Computed values

According to PBEsol, In2MgSe2S2 [P1, no. 1] has a bulk elastic modulus of 29 GPa.
According to PBEsol, YLi5F8 [I-4m2] has a bulk elastic modulus of 76 GPa.
According to PET-MAD-S 1.6 (machine-learned potential), Al2GaAs2Sb [P3m1, no. 156] has a bulk elastic modulus of 60 GPa.
According to PET-OMat-S+D3(BJ) (machine-learned potential), Al3As2Sb [P3m1, no. 156] has a bulk elastic modulus of 65 GPa.
According to PBEsol, AlGaYN3 [P63mc, no. 186] has a bulk elastic modulus of 149 GPa.
At the PBEsol level, Zn3MgCd2S6 [P1, no. 1] shows a bulk elastic modulus of 68 GPa.
According to PBEsol, ZrY2Mg3 [P4/mmm, no. 123] has a bulk elastic modulus of 50 GPa.
According to PET-OMAD-S+D3(BJ) (machine-learned potential), MoW2S5Se [Cm, no. 8] has a bulk elastic modulus of 81 GPa.
At the SevenNet-0 (machine-learned potential) level, Pt2Nb3Mo3 [R32, no. 155] shows a bulk elastic modulus of 230 GPa.
According to PET-OMAD-S (machine-learned potential), Au3Sr2Si [Pmm2, no. 25] has a bulk elastic modulus of 58 GPa.
At the rVV10 level, AsPS3 [Pc] shows a bulk elastic modulus of 21 GPa.
At the PET-OMat-S (machine-learned potential) level, CoIrRuNb [Pmmm, no. 47] shows a bulk elastic modulus of 256 GPa.